Calculated properties

At the MACE-MPA-0 (machine-learned potential) level, Ge substituting for Ga (next to 6 Ga, 3 Nb and 3 V) in Nb3VGa2C2 (P3m1) (1 in 8) shows a substitution energy of -0.01 eV.
At the r2SCAN level, a Pd dopant on a Pt site in tetragonal Al₃NiPt₂ (P4̄m2, no. 115) (1 in 8) shows a substitution energy of 0.93 eV.
At the vdW-DF3-opt1 level, a S dopant on a C site in monoclinic Ru₂La₂CGe₂ (C2/m, no. 12) (1 in 4) (remark: doubtful: it includes the strain energy of another functional's geometry) shows a substitution energy of -1.67 eV.
According to LDA, a Sb dopant on an As site (next to 4 Ga) in orthorhombic ordered In₀.₃₇₅Ga₀.₆₂₅As (Fmm2, no. 42) (1 in 16) (remark: doubtful: it includes the strain energy of another functional's geometry) has a substitution energy of 0.42 eV.
According to r2SCAN, a Mn dopant on a Cu site (6-fold site) in cubic Cu₅Gd (F4̄3m, no. 216) (1 in 20) has a substitution energy of 0.33 eV.
According to HSE06, a vanadium dopant on a Ga site in GaTi₂C MAX phase (P6₃/mmc, no. 194) (1 in 8) (remark: doubtful: it includes the strain energy of another functional's geometry) has a substitution energy of 1.82 eV.
At the OFR2 level, Ge substituting for In in Pt7In (Fm-3m) (1 in 4) (remark: doubtful: it includes the strain energy of another functional's geometry) shows a substitution energy of 0.57 eV.
At the PBEsol level, a Pd dopant on a Si site in FeSi-type ruthenium monosilicide (1 in 16) shows a substitution energy of 2.97 eV.
At the r2SCAN level, an Ag dopant on a Ni site (next to 10 Cu and 2 Ni) in monoclinic Cu₇Ni₅ (C2/m, no. 12) (1 in 15) shows a substitution energy of 0.46 eV.
According to HSE06, an Al dopant on a Ga site in tetragonal GaCu₂Ti₃ (P4/mmm, no. 123) (1 in 4) (remark: doubtful: it includes the strain energy of another functional's geometry) has a substitution energy of 0.14 eV.
According to r2SCAN, a Br dopant on an O site in zinc orthosilicate-II (1 in 16) has a substitution energy of 5.50 eV.
At the HSE06 level, a Sc dopant on a Zn site in sanmartinite (zinc tungsten oxide) (1 in 4) shows a substitution energy of -4.20 eV.
At the r²SCAN+SOC level, In substituting for Ga in Sc4PdAu2Ga (R-3m) (1 in 4) shows a substitution energy of 0.35 eV.
According to LDA, Pb substituting for Ta (site 1 of 2) in TiTa2WN4 (P3m1) (1 in 8) (remark: doubtful: it includes the strain energy of another functional's geometry) has a substitution energy of 7.47 eV.
At the HSE06 level, In substituting for Al in YZn2Al2 (I4/mmm) (1 in 10) shows a substitution energy of 0.30 eV.
At the r2SCAN level, a Hg dopant on a Zn site (site 2 of 2) in tetragonal Zn₃NiZr₄ (P4/mmm, no. 123) (1 in 12) shows a substitution energy of 0.46 eV.
According to PBEsol, P substituting for N (next to 1 Ge and 2 Si) in GeSiN2O (Pmm2) (1 in 16) (remark: doubtful: the cell isn't fully relaxed) has a substitution energy of 2.46 eV.
According to PET-MAD-S 1.6 (machine-learned potential), a Cu dopant on an Au site in tetragonal AuPtCa₂ (P4/mmm, no. 123) (1 in 8) has a substitution energy of 1.59 eV.
At the mBEEF level, P substituting for Hg in zinc-blende HgSe (F-43m) (1 in 16) (remark: doubtful: it includes the strain energy of another functional's geometry) shows a substitution energy of 2.73 eV.
According to r²SCAN+D3(BJ), a Zn dopant on a Ga site in tetragonal Ga₂Au (I4/mmm, no. 139) (under -1% of biaxial strain in the (001) plane, 1 in 16) (remark: doubtful: it includes the strain energy of another functional's geometry) has a substitution energy of 0.14 eV.
At the r2SCAN level, a Sb dopant on a Fe site in tetragonal iron digermanide (FeGe₂) (I4/mcm, no. 140) (1 in 8) shows a substitution energy of 2.81 eV.
At the r2SCAN level, a Lu dopant on a Sr site in orthorhombic CuSrO₂ (1 in 8) shows a substitution energy of -1.34 eV.
At the r2SCAN level, Mg substituting for Ti (site 2 of 3) in Ti4Mo3Al9 (P4/mmm) (1 in 8) shows a substitution energy of 0.95 eV.
At the PBEsol level, an Au dopant on a Cu site in cubic CuCo₂Nb (Fm3̄m, no. 225) (1 in 8) shows a substitution energy of 0.21 eV.
At the r²SCAN+rVV10+SOC level, a B dopant on a Sb site (3-fold site) in orthorhombic diantimony trisulfide (1 in 24) (remark: doubtful: it includes the strain energy of another functional's geometry) shows a substitution energy of 0.43 eV.
At the r2SCAN level, a W dopant on a Pd site in A15 PdV₃ (1 in 8) shows a substitution energy of 0.01 eV.
According to rev-vdW-DF2, Ge substituting for Ga (site 1 of 3) in InGa3Te3Se (P3m1) (1 in 12) (remark: doubtful) has a substitution energy of 1.05 eV.
According to r²SCAN+D3(BJ)-ATM, a Se dopant on a Te site in trigonal GeBiTe₃ (P3̄1m, no. 162) (1 in 18) has a substitution energy of -0.28 eV.
According to r2SCAN, a Br dopant on a C site (5-fold site) in rhombohedral tetraaluminium tricarbide (1 in 27) has a substitution energy of 6.00 eV.
At the HSE06 level, a Pt dopant on a Pd site in tetragonal PdRhFe₂ (P4/mmm, no. 123) (1 in 8) (remark: doubtful: it includes the strain energy of another functional's geometry) shows a substitution energy of -0.58 eV.
According to HSE06, a La dopant on a Ba site (6-fold site) in tetragonal RhBa₄O₆ (I4/mmm, no. 139) (1 in 12) has a substitution energy of -3.38 eV.
According to PBEsol, a Sc dopant on an Ir site (13-fold site) in tetragonal Ir₃Si (I4/mcm, no. 140) (1 in 24) has a substitution energy of -1.14 eV.